DFT results

Calculations on O substituting for N (next to 6 Al) in ScAl3N4 (Pm-3m) (12.5% O) with DFT-PBE yield a lattice parameter a of 4.238 Å, a ⟨d$_{NN}$⟩ (dopant site, 6-fold coordination) of 2.173 Å and a change in average atomic volume of 1.347 %.
When NiBi (P63/mmc) is measured, a = 4.07, c = 5.34 Å (NiAs type, 55 at% Ni). Calculations on NiAs-type NiBi with DFT-r2SCAN yield a lattice parameter a of 4.123 Å and a c of 5.231 Å.
Calculations on 2H-VS$_2$ with PBE+D3(BJ) yield a lattice parameter a of 3.143 Å, a c of 11.56 Å, a crystal density of 3.864 g/cc, an average nearest-neighbor distance of 2.345 Å and an average layer-to-layer distance of 5.779 Å.
With DFT-PBEsol, we obtain for ordered In$_{0.2}$Ga$_{0.4}$Al$_{0.4}$As (R3m, rhombohedral) a lattice parameter a of 4.076 Å, a c of 49.99 Å, a crystal density of 4.730 g/cc, an average nearest-neighbor distance of 2.475 Å and a minimum nearest-neighbour distance of 2.451 Å.